Simulation summary

formula	space group	case	method	calculated E_gap [eV]	measured
AlInScN3	P3m1, no. 156	-	PBE0	3.6	-
PbCsBr2I	Imma, no. 74	atomic ordering with Imma symmetry	PBEsol	1.2	-
zinc oxide	-	external pressure of 2 GPa	HSE06@PBE	2.6	ZnO (hexagonal, P63mc) at ambient pressure: band gap = 3.3 eV
Ga2Al2SbAs3	R3m	-	PBE+D3(BJ)	0.0	-
10H-zinc sulfide	-	uniaxially strained by -1% along [11-20]	LDA	1.9	unstrained ZnS (zincblende, F-43m): band gap = 3.54 eV (300 K, direct)
Cd4S3Se	P3m1, no. 156	-	PBE	0.7	-
B13N2	R-3m, no. 166	-	LDA	0.0	-
AgNbZrLi	Pmm2, no. 25	+2% biaxial strain in (100), no Poisson relaxation	PBE	0.0	-
ReAsBr	P-6m2	on the lattice of RePBr	PBE+rVV10L	0.0	-
ZrHfS4	P2/m, no. 10	+2% biaxial strain in (100), no Poisson relaxation	PBE+D3(BJ)	0.9	-
Co3ScB2	P6/mmm, no. 191	-	PBE	0.0	-
zinc-blende InP	F-43m	-	GW (G₀W₀@PBE)	1.2	band gap = 1.35 eV (cubic (-43m))